Calculated properties

GGA-PBEsol predicts that CuCoSbAs(11-20) (No. 156) (3.8 Å film) has a ⟨dNN⟩ of 2.340 Å, a slab thickness between the outermost nuclei of 2.777 Å and a closest atom–atom distance of 2.252 Å.
vdW-DF gives V(Zn)[0] in pyrite-type zinc diselenide (24-atom cell, Zn-rich) a formation energy E_f of 2.1 eV.
HSE predicts that w-indium mononitride(10-10) (12.4 Å film) has an E_vac − E_CBM of 4.9 eV. When InN (P63mc) is measured, the electron affinity is 5.8 eV.
HSE predicts that Al2InGa3Sb6 (P31m) (remark: doubtful: it includes the strain energy of another functional's geometry) has a mixing energy relative to InGaSb2 and AlGaSb2 in the P3m1 structure of -2.787 meV per atom.